Simulation summary

We ran DFT (PBE) on a substitutional Hf impurity at the Mo site (Hf_Mo) in Mo2Ti2C3Si in P63/mmc, #194 (Hf doping level: 25%) and found that its a is 3.101 Å, its unit cell dimension c is 22.94 Å, its ⟨dNN⟩ (dopant site, 6-fold coordination) is 2.278 Å and its volumetric strain based on volume per atom is 2.267 %.

We ran DFT (PBE) on Ni substituting for Zn (site 1 of 5) in CdZn5O6 in P3m1 (1 in 15) and found that its a is 3.320 Å, its unit cell dimension c is 16.30 Å, its ⟨dNN⟩ (dopant site, 4-fold coordination) is 1.953 Å and its volumetric strain based on volume per atom is -0.279 %.

When a substitutional Pd impurity at the Cu site (Pd_Cu) (site 1 of 2) in kesterite-type SnZnCu2S4 (+2% biaxial strain in the (001) plane, 1/8 doping) is calculated with DFT (PBEsol), the a is 5.490 Å, the unit cell dimension c is 10.54 Å, the ⟨dNN⟩ (dopant site, 4-fold coordination) is 2.365 Å and the volumetric strain based on volume per atom is 0.768 %.

When Al substituting for Li in LiAuCu in Imma (25% Al) is calculated with DFT (PBE), the a is 4.852 Å, the unit cell dimension b is 5.505 Å, the unit cell dimension c is 7.267 Å, the ⟨dNN⟩ (dopant site, 16-fold coordination) is 3.083 Å and the volumetric strain based on volume per atom is -1.359 %.

When a substitutional Sn impurity at the As site (Sn_As) in Mg3AsSb in Pm, #6 (substituted fraction x = 1/6) is calculated with DFT (PBEsol), the a is 4.421 Å, the unit cell dimension b is 4.615 Å, the unit cell dimension c is 6.521 Å, the ⟨dNN⟩ (dopant site, 6-fold coordination) is 2.887 Å and the volumetric strain based on volume per atom is 1.383 %.

When TaScBa2O6 in Amm2, #38 is calculated with DFT (PBE), the a is 8.391 Å, the unit cell dimension b is 5.878 Å and the unit cell dimension c is 5.890 Å.

We ran DFT (PBE) on ordered Si0.5Ge0.5O2 in Pnc2, #30 and found that its a is 4.688 Å, its unit cell dimension b is 4.246 Å and its unit cell dimension c is 5.242 Å.

When a substitutional Cr impurity at the Ta site (Cr_Ta) in WTaS4 in P-6m2, #187 (+1% biaxial strain in the (0001) plane, 1/4 doping) is calculated with PBE+D3(BJ), the a is 3.260 Å, the unit cell dimension c is 11.94 Å, the ⟨dNN⟩ (dopant site, 6-fold coordination) is 2.369 Å and the volumetric strain based on volume per atom is -0.551 %.

When B2 AuZn in Pm-3m is calculated with r2SCAN meta-GGA, the a is 3.151 Å. When it is measured, a = 3.15 Å (β' cP2).

We ran DFT (PBEsol) on Si in Cmcm, #63 ((11-20) biaxial strain, ε∥ = +1%) and found that its a is 3.810 Å, its unit cell dimension b is 6.714 Å and its unit cell dimension c is 12.73 Å.

When Y2Sc3N5 in I4/mmm is calculated with DFT (PBEsol), the a is 3.294 Å and the unit cell dimension c is 23.09 Å.

We ran DFT (PBE) on a substitutional Pb impurity at the Al site (Pb_Al) in β-AlNi (substituted fraction x = 1/16) and found that its a is 2.922 Å, its ⟨dNN⟩ (dopant site, 8-fold coordination) is 2.635 Å and its volumetric strain based on volume per atom is 3.006 %.